Calculated properties

At the r2SCAN level, Ir4InSn6 [I-42m] shows an imaginary dielectric function ε2 (interband only) at 3 eV of 19 and an imaginary dielectric function ε2 (interband only) at 5 eV of 12.